r2SCAN+rVV10 run on PdN6H12O4 (space group C2/m), under biaxial strain of +3.6% in the (001) plane finished: lattice constant a = 10.67 Å, lattice constant b = 7.239 Å, lattice constant c = 5.837 Å, density = 2.156 g/cm³, mean distance to the nearest neighbour = 1.120 Å, shortest distance from H to its first shell of neighbours = 1.017 Å
r²SCAN run on TiSiC2 (space group R3m), under biaxial strain of -0.75% in the (0001) plane finished: theoretical band gap = 1.53 eV